Computed values

PdCuZn2 (space group P4/mmm), Pt substituting for Pd, 1 in 8
functional: BEEF-vdW
substitutional energy: -0.11 eV

L12 FePd3 (space group Pm-3m), Y dopant on a Pd site, substitution level 1/24
functional: AM05
remark: doubtful: it includes the strain energy of another functional's geometry
substitutional energy: -0.91 eV

SrPdBi2O6 (space group R3), Pt dopant on a Pd site, substitution level 1/4
functional: MACE-MPA-0 (machine-learned potential)
substitutional energy: -0.43 eV

Mo3S3I (space group R-3), Br dopant on an I site, substitution level 1/4
functional: r2SCAN-L
remark: doubtful: it includes the strain energy of another functional's geometry
substitutional energy: -0.48 eV

Ta3B4 (space group Immm), Sr substituting for Ta (7-fold site), 1 in 15
functional: DFT-LDA
remark: doubtful: it includes the strain energy of another functional's geometry
substitutional energy: 5.29 eV

Ir4Rh (space group C2/m), Pd dopant on a Rh site, substitution level 1/6
functional: r2SCAN meta-GGA
substitutional energy: 0.53 eV

MnCu2Ga (space group P4/mmm), Sn substituting for Ga, 1 in 8
functional: r2SCAN+rVV10
substitutional energy: 0.61 eV

CdI2-type HfTe2, Ta dopant on a Hf site, substitution level 1/9
functional: rVV10
substitutional energy: 1.76 eV

CuPN2 (space group I-42d), Au dopant on a P site, substitution level 1/8
functional: DFT (PBEsol)
substitutional energy: 6.38 eV

kesterite Cu2ZnGeS4, Ga dopant on a Cu site (site 1 of 2), substitution level 1/8
functional: revTPSS
remark: doubtful
substitutional energy: 1.15 eV

Pd3In (space group Pm-3m), Cr dopant on an In site, substitution level 1/8
functional: DFT (PBEsol)
substitutional energy: 1.54 eV

cubic CsK2Sb, Na dopant on a Cs site, substitution level 1/8
functional: r2SCAN meta-GGA
substitutional energy: 0.58 eV

Ca4Ag2InGa (space group R-3m), Si dopant on a Ga site, substitution level 1/4
functional: optB88-vdW
remark: doubtful: it includes the strain energy of another functional's geometry
substitutional energy: -0.02 eV

ε-Ti2N (space group P4_2/mnm), W dopant on a Ti site, substitution level 1/16
functional: r2SCAN+SOC
substitutional energy: 1.68 eV

Ga2Te5 (space group I4/m), vanadium dopant on a Ga site, substitution level 1/8
functional: r2SCAN+D3(BJ)-ATM
remark: doubtful: it includes the strain energy of another functional's geometry
substitutional energy: 0.54 eV

TiSnSe4 (space group P-1), In dopant on a Sn site, substitution level 1/4
functional: rVV10
substitutional energy: 0.17 eV